Formula  Symmetry  System  Theory  Remark  Result
reaction 4 CoSi(s) + Co(CH2CHCH2)(CO)3(g) → 5/2 Co2Si(s) + 3/2 SiO2(s) + 19/4 C(s) + 5/4 CH4(g)  -  -  RPBE//rev-vdW-DF2  this method missed its lab check, putting depositions too far uphill  ΔE_rxn (electronic) -6.76 eV; reaction free energy at 200 °C with each gas at 1 bar -6.10 eV; reaction free energy at 300 °C with each gas at 1 bar -5.97 eV; reaction free energy at 400 °C with each gas at 1 bar -5.83 eV
rutile TiO₂ supercell (16 formula units) containing 1 oxygen vacancy and 2 Al substituting for Ti  -  (101) epilayer, 0% biaxial strain, most stable atomic arrangement identified, sp. gr. Cm  PBEsol  not checked against measurements; functionals give different space groups; for one orientation of the dopants  elastic strain energy relative to the stress-free state 0.0 meV per formula unit; mean in-plane stress σ_∥ (tension positive) 0.0 GPa
β-Si₃N₄(0001) surface with 6.0 NH₂ and 6.0 NH groups per nm²  -  surface N atom (bonded to 2 Si, and to Ga of the adsorbate; 1.4 Å below the adsorbate-free surface's top heavy atom) beside the adsorbed product of the step N-GaMe2* + NH3 → N-GaMe(NH2)* + CH4 (earlier: GaMe3 binds at N-H and loses Me as CH4), adsorbed at an areal density of 0.67/nm²  r²SCAN on r²SCAN+rVV10 geometries  the product may have lower forms  Q_Bader of N (ground state) -2.13 e; Bader charge of N with the core hole (hole charge included) -1.62 e
the gas-phase dissociative ionization e⁻ + SiCl2(PMe3) → SiCl2⁺ + PMe3 + 2 e⁻  -  -  PBE0-D3(BJ)//ωB97X-D3(BJ)  not checked against measurements  E_th (thermochemical, 0 K) 10.75 eV
fcc Cu  -  nickel–vacancy pair (Ni_Cu–V_Cu), in the energetically most favorable arrangement on its migration route  r2SCAN  a rival form or path lies close; the same calculation in PBEsol missed its lab check  relaxation volume ΔV_rel -5.2 Å3
the reaction SiBr2I* → SiBrI* + Br* on Si-terminated C54-TiSi2(111)  -  -  optB88-vdW//rev-vdW-DF2  the same calculation in rev-vdW-DF2 missed its lab check  activation energy from the adsorbed reactant 0.16 eV
gas-phase reaction AsH2(NEtMe) → AsH3 + MeN=CHMe  -  -  transition-state theory on CCSD(T)//ωB97M-V  not checked against measurements  base-10 logarithm of the high-pressure limiting rate constant (in s⁻¹) at 200 °C -14.6; base-10 logarithm of the high-pressure limiting rate constant (in s⁻¹) at 300 °C -9.7; base-10 logarithm of the high-pressure limiting rate constant (in s⁻¹) at 400 °C -6.3
Al(CH₃)F₂* dissociation into AlF₂* and CH₃* on the Al/Co-terminated CoAl(110) surface  -  -  harmonic transition-state theory on rev-vdW-DF2  this method missed its lab check on barriers; no saddle, as the path falls straight to the products  log₁₀ of the forward rate constant k_f (s⁻¹) at 200 °C 9.9; log₁₀ of the forward rate constant k_f (s⁻¹) at 300 °C 10.3; log₁₀ of the forward rate constant k_f (s⁻¹) at 400 °C 10.5; log10(k_rev/s⁻¹) at 300 °C, per site at unit coverages 7.3; log₁₀ of the surface reaction probability per collision from the gas phase at 300 °C 0.0
orthorhombic HfSi  Pnma  silicon vacancy (V_Si)  RPBE + transition-state theory with r²SCAN vibrations  the same calculation in r2SCAN missed its lab check on diffusion in compounds  lg D of the migrating defect in the [001] direction (c axis), D in cm² s⁻¹, 300 °C -29.4
MgCo6Ge6  P6/mmm  r2SCAN structure  PBEsol  -  specific Sharvin conductance, (0001) plane 0.753 ×10¹⁵ S/m²; specific Sharvin conductance, (101̄0) plane 0.198 ×10¹⁵ S/m²; specific Sharvin conductance, (112̄0) plane 0.202 ×10¹⁵ S/m²; specific Sharvin conductance, (101̄1) plane 0.427 ×10¹⁵ S/m²
clean (111) surface of rhodium  -  surface Rh atom (bonded to 9 Rh, and to N of the adsorbate; 0.3 Å above the adsorbate-free surface's top heavy atom; one of 3 alike) beside intact adsorbed HfCp(NMe2)3, adsorbed at an areal density of 1.01/nm²  r²SCAN ΔSCF on r²SCAN+rVV10 geometries  its lab check passed, but had no case like this  Rh 3d5/2 core-electron binding energy (CEBE) from E_F on a scale anchored to one measured line 307.20 eV; XPS chemical shift of Rh 3d5/2 from the substrate component -0.02 eV; ΔBE_initial(Rh 3d5/2) vs. substrate peak -0.22 eV; core-hole screening contribution to the Rh 3d5/2 BE shift relative to the substrate signal 0.20 eV
InGaZnO4  P2/m  Al on Ga's site next to interstitial F, Ga and Zn ordered in rows, charge 0, spin 1/2, about C1 symmetry, nucleus: In with 6 O at 2.14 to 2.25 Å, 4.94 Å from the atom with the most spin  r²SCAN on HSE06 geometries  the isotropic part lacks core polarization  isotropic part of the ¹¹⁵In hyperfine interaction -7.87 MHz; axial hyperfine parameter b for indium-115 (with A∥ = a + 2b) 0.28 MHz